Simulation summary

BLYP run on MoCo8 (space group I4/mmm) (remark: doubtful) finished: average DOS within approximately ±0.4 eV of the Fermi level = 1.316 states/eV per atom, spin polarization near the Fermi level = -49.19 %, maximum local spin moment = 1.326 Bohr magnetons
GW (G0W0@r2SCAN) run on KAgF6 (11-20) surface (space group R-3m), 3.8 Å thick film finished: calculated minimum direct band gap = 6.920 eV
r²SCAN run on Ba2Rh (space group P-3m1), neutral Rh interstitial (Rh_i), 36-site supercell (remark: doubtful: the cells may differ in a second way, such as a distortion that only some of them made, so their differences needn't come from the stated change) finished: average DOS within approximately ±0.4 eV of the Fermi level = 0.615 states/eV per atom
LDA run on RuIrO4 (110) surface (space group I4_1md), 6.7 Å thick film finished: work function Φ = 5.91 eV